Computed values

[r2SCAN with HSE06 band edges] BaCaO2 (Pnma), Ca vacancy (remark: further charges may be stable): FWHM at room temperature of the luminescence from electron capture by a centre of charge -1 = 0.58 eV
[r2SCAN] monoclinic hafnia (P2_1/c), nearest-neighbor Si_Hf–W_Hf pair: (3+/2+) defect level above the top of the valence band = -0.37 eV, (2+/+) defect level above the top of the valence band = 2.57 eV, (+/0) defect level above the top of the valence band = 3.18 eV, (0/-) defect level above the top of the valence band = 3.91 eV, (-/2-) defect level above the top of the valence band = 4.20 eV
[HSE06] LaVO4 (lanthanum vanadate) (P2_1/c), Mo_V defect: (+/0) defect level above the top of the valence band = 4.00 eV, (+/0) defect level below the bottom of the conduction band = 1.15 eV
[HSE06] SrCa3O4 (Pm-3m), interstitial H: (+/-) defect level above the top of the valence band = 3.46 eV, (+/-) defect level below the bottom of the conduction band = 1.57 eV
[HSE06] Y2Mo4O15 (P21/c), N on O's site, site 4e at 0.26 0.64 0.38 (remark: further charges may be stable): (0/-) defect level above the top of the valence band = 2.48 eV, (0/-) defect level below the bottom of the conduction band = 2.31 eV
[r2SCAN+rVV10] Pr6RuBr10(011) (P-1), terminated by Br over Br (out of PrBr), Br, Pr, Pr (out of PrBr) and PrBr, from the bulk band edges (remark: 4f levels left out): valence band maximum below the vacuum level = 4.03 eV
[r2SCAN+rVV10 with HSE06 band edges] Al2SbAs (I-42d), As_Al defect: (2+/+) defect level above the top of the valence band = 0.29 eV, (2+/+) defect level below the bottom of the conduction band = 1.54 eV, (+/0) defect level above the top of the valence band = 0.74 eV, (+/0) defect level below the bottom of the conduction band = 1.09 eV
[r2SCAN+rVV10 with HSE06 band edges] NaCl-type strontium sulfide, O_S defect: zero-phonon energy for electron capture at a centre of charge +1 = 3.26 eV, reorganisation energy λ for electron capture by a centre of charge +1 = 0.86 eV, mean phonon energy ħω for electron capture at q = +1 = 20 meV, HR factor S, lower limit (e⁻ capture, charge state +1) = 42.5, classical barrier for electron capture by multiphonon emission at a center of charge +1 = 1.68 eV, emission peak energy for radiative electron capture in charge state +1 = 2.40 eV